Computed values

Q: What does r²SCAN give for Zn3AuMn (space group Cmcm)?
A: The density of states at the Fermi level is 0.34 per eV per atom.

Task: estimate the r²SCAN result for Cu5Pt3 (space group Cmmm).
Answer: ε_2^inter(0.5 eV) 68, ε_2^inter(0.75 eV) 37, ε_2^inter(1 eV) 31, ε_2^inter(1.25 eV) 27, ε_2^inter(1.5 eV) 24 and ε_2^inter(2 eV) 20

Q: What does r²SCAN give for Ti2CuGa3 (space group Cm)?
A: The wavelength at the reflectance minimum is 530 nm and the minimum reflectance of the dip is 42 %.

Task: estimate the r²SCAN+U result for Ti4Cu3YO12 (space group Im-3).
Answer: NN Ti–O separation 1.96 Å, NN Cu–O separation 2.00 Å and NN Y–O separation 2.56 Å

Task: estimate the r²SCAN result for Sc3Ru2PtGa3 (space group P-62m).
Answer: ε_2^inter(0.5 eV) 70, ε_2^inter(0.75 eV) 82, ε_2^inter(1 eV) 48, ε_2^inter(1.25 eV) 29, ε_2^inter(1.5 eV) 16 and ε_2^inter(2 eV) 14

Task: estimate the r²SCAN+rVV10 shifted to the HSE06 gap result for NH4CH2NS2 (space group Cc).
Answer: direct absorption onset at α = 1 μm⁻¹ 3.93 eV, theoretical blueshift of the absorption onset from the bandgap 0.20 eV, direct absorption onset at α = 10 μm⁻¹ 4.19 eV, α_direct at λ = 589 nm 0.00 per μm and η_max of an ideal 0.5 μm thick solar cell (direct transitions only) 0.1 %

Task: estimate the r²SCAN result for A15 GaMo3.
Answer: bulk modulus K 244 GPa

Task: estimate the r²SCAN+rVV10 result for BaAcAlS4 (space group P21/m).
Answer: mean atoms-in-molecules (AIM) basin volume for Ba 27.1 Å3, mean atoms-in-molecules (AIM) basin volume for Al 4.8 Å3, mean atoms-in-molecules (AIM) basin volume for Ac 24.1 Å3 and mean atoms-in-molecules (AIM) basin volume for S 32.3 Å3

Q: What does r²SCAN give for In9Co2K (space group P6/mmm)?
A: The NN Co–In separation is 2.53 Å and the NN K–In separation is 3.82 Å.

Q: What does r²SCAN shifted to the HSE06 gap give for Zr3Ba2O8 (space group C2/m)?
A: The direct absorption onset at α = 1 μm⁻¹ is 5.78 eV, the theoretical blueshift of the absorption onset from the bandgap is 0.33 eV, the direct absorption onset at α = 10 μm⁻¹ is 6.14 eV, the α_direct at λ = 589 nm is 0.00 per μm and the η_max of an ideal 0.5 μm thick solar cell (direct transitions only) is 0.0 %.

Task: estimate the r²SCAN result for CuNi (space group Fd-3m).
Answer: J_s 0.23 T and spin polarization of the density of states at the Fermi level -65 %

Task: estimate the r²SCAN shifted to the HSE06 gap result for HfMgN2 (space group I41/amd).
Answer: refractive index in the long-wavelength limit 2.62, high-frequency relative permittivity 6.89, refractive index at 589 nm 2.79, Δn (long-wavelength limit) 0.034, Δn at 589 nm 0.063 and direct absorption onset at α = 1 μm⁻¹ 2.97 eV

Task: estimate the r²SCAN result for Hf3TaRu2 (space group P4/mmm).
Answer: ε_2^inter(3 eV) 16 and ε_2^inter(5 eV) 13

Q: What does HSE06 give for PaH2Te (space group Pmmn)?
A: The theoretical VBM–CBM gap is 0.46 eV.

Task: estimate the r²SCAN result for CuLiSe (space group Pnma).
Answer: NN Cu–Se separation 2.49 Å and NN Li–Se separation 2.58 Å

Q: What does r²SCAN give for PdCo2Sc6 (space group Immm)?
A: The volume is 19.1 Å^3/atom.

Q: What does r²SCAN+rVV10 give for C12H12N2O16Yb2 (space group P-1)?
A: The Pugh's ratio B/G is 2.14, the longitudinal sound velocity v_L is 4.36 km s⁻¹, the shear wave velocity is 2.34 km s⁻¹, the mean sound velocity v_m is 2.61 km s⁻¹, the Debye characteristic temperature is 366 K and the theoretical minimum κ_L is 1.1 W/(m K).

Q: What does r²SCAN give for Fe3Mo (space group P4/mmm)?
A: The L* (CIELAB colour) is 80, the a* is 0.00, the CIE b* is 2 and the C* is 2.

Task: estimate the r²SCAN result for Zn2AgMgY4 (space group R-3m).
Answer: ε_2^inter(3 eV) 11 and ε_2^inter(5 eV) 4.1

Task: estimate the r²SCAN+rVV10 result for C8H11N3O3S (space group P-1).
Answer: m_e* (10° from [100]) 6.5 m_e, electron effective mass along an axis tilted 14 degrees from [111] 9.0 m_e and electron effective mass along an axis tilted 23 degrees from [01−1] 22 m_e

Q: What does r²SCAN give for AlCu2Ni6Ca3 (space group R-3m)?
A: The ε_2^inter(3 eV) is 10 and the ε_2^inter(5 eV) is 4.7.

Task: estimate the r²SCAN result for ScHf2NbC4 (space group P2/m).
Answer: D(E_F) with spin-orbit interaction 0.14 per eV per atom and cohesive energy including spin-orbit coupling 7.51 eV atom⁻¹

Q: What does r²SCAN+U give for NpBa2K2O6 (space group C2/m)?
A: The volume is 21.2 Å^3/atom.

Task: estimate the r²SCAN result for Sc8GeTe3 (space group Pm).
Answer: NN Sc–Ge separation 2.75 Å and NN Sc–Te separation 2.84 Å

Q: What does r²SCAN give for Ru4SmB4 (space group I41/acd)?
A: The spectral reflectance R(λ) at 450 nm is 53 %, the spectral reflectance R(λ) at 550 nm is 56 %, the spectral reflectance R(λ) at 633 nm is 57 % and the spectral reflectance R(λ) at 650 nm is 57 %.

Task: estimate the r²SCAN result for Al7Ni2Sr3 (space group R-3m).
Answer: ε_2^inter(3 eV) 13 and ε_2^inter(5 eV) 6.1

Task: estimate the r²SCAN result for RuVZr (space group Imma).
Answer: partial DOS of Zr 4d states at E_F per eV and Zr atom 0.52, partial DOS of V 3d states at E_F per eV and V atom 0.95 and partial DOS of Ru 4d states at E_F per eV and Ru atom 0.55

Q: What does r²SCAN give for AgBi6O20As4 (space group P-1)?
A: The electric field gradient (EFG) V_zz at silver nuclei is 4.90 ×10²¹ V/m² and the electric field gradient asymmetry η at the silver nucleus is 0.65.

Q: What does r²SCAN give for Cs2EuP4O12 (space group I-4)?
A: The magnitude of the Eu quadrupole coupling constant is 122 MHz, the max. NQR freq. (Eu) is 36.5 MHz, the electric field gradient (EFG) V_zz at phosphorus nuclei is -8.30 ×10²¹ V/m² and the electric field gradient asymmetry η at the phosphorus nucleus is 0.57.

Task: estimate the r²SCAN shifted to the HSE06 gap + SOC result for CaHAt2 (space group P-1).
Answer: 589 nm index of refraction with vibration direction nearly normal to (001) 2.08, index of refraction at 38° to the b-axis for a wavelength of 589 nm 2.14 and index of refraction at 39° to the a-axis for a wavelength of 589 nm 2.15

Task: estimate the r²SCAN result for GaRhNiLaAs (space group P4/nmm).
Answer: n(As 4s) per atom summed over filled states 1.5, As 4s-band center vs. E_F (occupied states) -11.64 eV, n(As 4p) per atom summed over filled states 3.7 and As 4p-band center vs. E_F (occupied states) -4.00 eV

Task: estimate the r²SCAN shifted to the HSE06 gap result for Cu4BaSeS2 (space group P4/mmm).
Answer: refractive index for 589 nm light polarised normal to the c axis 3.29 and n_c(589 nm) 3.86